{"compound": "gaseous SnBr2I", "system": "name: dibromoiodotin", "method": "B2GP-PLYP-D3(BJ)//ωB97X-D3(BJ)", "remark": "not checked against measurements", "IP_vert [eV]": 8.67, "IE_ad [eV]": 8.01, "EA (adiabatic) [eV]": 3.98}
{"compound": "gaseous ClCO", "system": "name: chloroformyl radical", "method": "B2GP-PLYP-D3(BJ)//ωB97X-D3(BJ)", "remark": "not checked against measurements", "IP_vert [eV]": 10.05, "VEA [eV]": 1.36, "adiabatic electron affinity (anion is a weakly bound complex of fragments) [eV]": 3.34, "vertical detachment energy of the anion (weakly bound fragments) [eV]": 3.64}
{"compound": "gaseous V(NH2)2", "system": "name: diamidovanadium", "method": "r2SCAN-D4//ωB97X-D3(BJ)", "remark": "not checked against measurements", "IP_vert [eV]": 7.19, "IE_ad [eV]": 6.73, "VEA [eV]": 0.13}
{"compound": "gaseous IrCp(CO)(PH3)", "system": "name: carbonyl(cyclopentadienyl)(phosphine)iridium", "method": "PBE0-D3(BJ)//ωB97X-D3(BJ)", "remark": "not checked against measurements", "IP_vert [eV]": 6.91, "IE_ad [eV]": 6.66}
{"compound": "gaseous HfCl3(NCO)", "system": "name: trichloro(isocyanato)hafnium", "method": "r2SCAN-D4//ωB97X-D3(BJ)", "remark": "not checked against measurements", "IP_vert [eV]": 10.79, "IE_ad [eV]": 10.81, "VEA [eV]": 0.57, "EA (adiabatic) [eV]": 1.14, "vertical electron detachment energy of the anion [eV]": 2.40}
{"compound": "gaseous TiCl3(SMe)", "system": "name: trichloro(methanethiolato)titanium", "method": "PBE0-D3(BJ)//ωB97X-D3(BJ)", "remark": "not checked against measurements", "IP_vert [eV]": 9.61, "IE_ad [eV]": 9.14, "VEA [eV]": 2.13, "EA (adiabatic) [eV]": 2.61, "vertical electron detachment energy of the anion [eV]": 2.94}
{"compound": "gaseous Te(SiMe3)", "system": "name: (trimethylsilyl)tellurium", "method": "PBE0-D3(BJ)//ωB97X-D3(BJ)", "remark": "not checked against measurements", "IP_vert [eV]": 8.08, "IE_ad [eV]": 7.88, "VEA [eV]": 1.97, "EA (adiabatic) [eV]": 2.12, "vertical electron detachment energy of the anion [eV]": 2.28}
{"compound": "gaseous TeHF", "system": "name: fluorohydridotellurium", "method": "CCSD(T)//ωB97X-D3(BJ)", "remark": "not checked against measurements", "IP_vert [eV]": 9.19, "IE_ad [eV]": 9.14, "VEA [eV]": 0.53, "vertical electron detachment energy of the anion [eV]": 1.94}
{"compound": "gaseous YBr2(NH2)", "system": "name: amidodibromoyttrium", "method": "r2SCAN-D4//ωB97X-D3(BJ)", "remark": "not checked against measurements", "IP_vert [eV]": 9.37, "IE_ad [eV]": 8.76, "VEA [eV]": 1.04, "EA (adiabatic) [eV]": 1.15, "vertical electron detachment energy of the anion [eV]": 1.28}
{"compound": "gaseous ZnMe(OCH2CF3)", "system": "name: methyl(2,2,2-trifluoroethoxo)zinc", "method": "ωB97M-V//ωB97X-D3(BJ)", "remark": "not checked against measurements", "IP_vert [eV]": 10.14, "IE_ad [eV]": 9.64, "EA (adiabatic) [eV]": 0.14, "vertical electron detachment energy of the anion [eV]": 1.20}
{"compound": "gaseous SiCl3(NCO)", "system": "name: trichloro(isocyanato)silane", "method": "r2SCAN-D4//ωB97X-D3(BJ)", "remark": "not checked against measurements", "IP_vert [eV]": 10.86, "IE_ad [eV]": 10.80, "EA (adiabatic) [eV]": 0.86, "vertical electron detachment energy of the anion [eV]": 2.97}
{"compound": "gaseous BiBr2", "system": "name: bismuth dibromide", "method": "PBE0-D3(BJ)//ωB97X-D3(BJ)", "remark": "not checked against measurements", "IP_vert [eV]": 8.10, "IE_ad [eV]": 8.07, "VEA [eV]": 2.01, "EA (adiabatic) [eV]": 2.45, "vertical electron detachment energy of the anion [eV]": 3.40}
{"compound": "gaseous MoO2EtCl", "system": "name: chloro(ethyl)dioxomolybdenum", "method": "CCSD(T)//ωB97X-D3(BJ)", "remark": "not checked against measurements", "IP_vert [eV]": 10.62, "IE_ad [eV]": 9.94, "VEA [eV]": 1.35, "EA (adiabatic) [eV]": 2.09, "vertical electron detachment energy of the anion [eV]": 2.44}
{"compound": "gaseous SbF", "system": "name: antimony monofluoride", "method": "B2GP-PLYP-D3(BJ)//ωB97X-D3(BJ)", "remark": "not checked against measurements", "IP_vert [eV]": 8.62, "IE_ad [eV]": 8.58, "VEA [eV]": 1.13, "EA (adiabatic) [eV]": 1.22, "vertical electron detachment energy of the anion [eV]": 1.27}
{"compound": "gaseous GaCl(NH3)", "system": "name: amminechlorogallium", "method": "B2GP-PLYP-D3(BJ)//ωB97X-D3(BJ)", "remark": "not checked against measurements", "IP_vert [eV]": 8.73, "IE_ad [eV]": 8.05}
{"compound": "gaseous HfF2Cl2", "system": "name: dichlorodifluorohafnium", "method": "r2SCAN-D4//ωB97X-D3(BJ)", "remark": "not checked against measurements", "IP_vert [eV]": 11.73, "IE_ad [eV]": 11.38, "EA (adiabatic) [eV]": 0.83, "vertical electron detachment energy of the anion [eV]": 2.39}
{"compound": "gaseous POBr3", "system": "name: tribromooxophosphorus", "method": "ωB97M-V//ωB97X-D3(BJ)", "remark": "not checked against measurements", "IP_vert [eV]": 11.05, "IE_ad [eV]": 10.56, "VEA [eV]": 0.95, "EA (adiabatic) [eV]": 2.25, "vertical electron detachment energy of the anion [eV]": 3.43}
{"compound": "gaseous RuS2", "system": "name: ruthenium disulfide", "method": "PBE0-D3(BJ)//ωB97X-D3(BJ)", "remark": "not checked against measurements; the double hybrid and the other functionals disagree; a ground state's spin is unsure", "IP_vert [eV]": 8.67}
{"compound": "gaseous La(iPrCp)3", "system": "name: tris(isopropylcyclopentadienyl)lanthanum", "method": "ωB97M-V//ωB97X-D3(BJ)", "remark": "not checked against measurements; far from the other functionals", "IP_vert [eV]": 7.36}
{"compound": "gaseous RuCl3(OH)", "system": "name: trichloro(hydroxo)ruthenium", "method": "r2SCAN-D4//ωB97X-D3(BJ)", "remark": "not checked against measurements", "IP_vert [eV]": 9.04, "IE_ad [eV]": 8.97, "VEA [eV]": 2.36, "EA (adiabatic) [eV]": 3.79, "vertical electron detachment energy of the anion [eV]": 3.98}
{"compound": "gaseous SeMe(SiH3)", "system": "name: methyl(silyl)selenium", "method": "ωB97M-V//ωB97X-D3(BJ)", "remark": "not checked against measurements", "IP_vert [eV]": 8.73, "IE_ad [eV]": 8.49, "adiabatic electron affinity (anion is a weakly bound complex of fragments) [eV]": 0.03}
{"compound": "gaseous TaH5", "system": "name: tantalum pentahydride", "method": "r2SCAN-D4//ωB97X-D3(BJ)", "remark": "not checked against measurements", "IP_vert [eV]": 10.73, "adiabatic ionization potential with rearrangement of the cation [eV]": 8.49, "VEA [eV]": 1.10, "EA (adiabatic) [eV]": 1.33, "vertical electron detachment energy of the anion [eV]": 1.63}
{"compound": "gaseous WBr2", "system": "name: tungsten dibromide", "method": "CCSD(T)//ωB97X-D3(BJ)", "remark": "not checked against measurements", "IP_vert [eV]": 8.01, "IE_ad [eV]": 7.84, "VEA [eV]": 1.89}
{"compound": "gaseous AuF3", "system": "name: gold trifluoride", "method": "r2SCAN-D4//ωB97X-D3(BJ)", "remark": "not checked against measurements", "IP_vert [eV]": 12.14, "IE_ad [eV]": 12.06, "VEA [eV]": 3.83, "EA (adiabatic) [eV]": 4.27, "vertical electron detachment energy of the anion [eV]": 4.75}
{"compound": "gaseous RuFCl2", "system": "name: dichlorofluororuthenium", "method": "ωB97M-V//ωB97X-D3(BJ)", "remark": "not checked against measurements", "IP_vert [eV]": 10.19, "VEA [eV]": 2.95, "EA (adiabatic) [eV]": 3.58, "vertical electron detachment energy of the anion [eV]": 4.32}
{"compound": "gaseous RhH(CO)2", "system": "name: dicarbonylhydridorhodium", "method": "ωB97M-V//ωB97X-D3(BJ)", "remark": "not checked against measurements", "IP_vert [eV]": 8.15, "IE_ad [eV]": 7.87, "VEA [eV]": 0.83, "EA (adiabatic) [eV]": 1.08, "vertical electron detachment energy of the anion [eV]": 1.74}
{"compound": "gaseous RhH(CO)", "system": "name: carbonylhydridorhodium", "method": "CCSD(T)//ωB97X-D3(BJ)", "remark": "not checked against measurements", "IP_vert [eV]": 8.31, "IE_ad [eV]": 8.24, "VEA [eV]": 0.60, "EA (adiabatic) [eV]": 1.29, "vertical electron detachment energy of the anion [eV]": 2.36}
{"compound": "gaseous 4-FC6H4NH2", "system": "name: 4-fluoroaniline", "method": "ωB97M-V//ωB97X-D3(BJ)", "IP_vert [eV]": 7.97, "IE_ad [eV]": 7.57}
{"compound": "gaseous BF(NH3)", "system": "name: amminefluoroboron", "method": "ωB97M-V//ωB97X-D3(BJ)", "remark": "not checked against measurements", "IP_vert [eV]": 9.58, "IE_ad [eV]": 7.22}
{"compound": "gaseous Si(NHtBu)2", "system": "name: bis(tert-butylamido)silicon", "method": "r2SCAN-D4//ωB97X-D3(BJ)", "remark": "not checked against measurements", "IP_vert [eV]": 7.70, "IE_ad [eV]": 7.09}
{"compound": "gaseous MoO2Cl2(NMe3)", "system": "name: dichlorodioxo(trimethylamine)molybdenum", "method": "B2GP-PLYP-D3(BJ)//ωB97X-D3(BJ)", "remark": "not checked against measurements; spin-contaminated", "IP_vert [eV]": 10.91}
{"compound": "gaseous ZnBr2", "system": "name: zinc dibromide", "method": "PBE0-D3(BJ)//ωB97X-D3(BJ)", "IP_vert [eV]": 10.41}